| compound | system | method | remark | wave number (harmonic) [cm^-1] |
|---|---|---|---|---|
| low-cristobalite SiO2(101) (single-silanol coverage: 4.9 nm⁻²) | band of the antisymmetric Si-O stretch of O bonded to two Si (one mode per cell) at the reacting site before the step O-SiMe3* + GaMe3 → O-GaMe2* + SiMe4 (earlier: SiMe3(NMe2) binds at O-H and loses NMe2 as HNMe2), 1.6 nm² cell | PBEsol | such values missed their lab check in r2SCAN+rVV10 | 1055 |
| a-Si3N4 surface (4.3 NH2 nm⁻², 4.3 NH nm⁻²) | loss peak (mostly the symmetric N-H stretch of NH2 bonded to Si) in the infrared difference spectrum (after less before, reacting groups only, field normal to the surface, 20 cm-1 line width) of the step N-H* + SiMe3(NMe2) → N-SiMe3* + HNMe2, 1.2 nm² cell | r2SCAN+rVV10 | such values missed their lab check in r2SCAN+rVV10; one small patch, and a learned potential made the glass; the product may have lower forms | 3478 |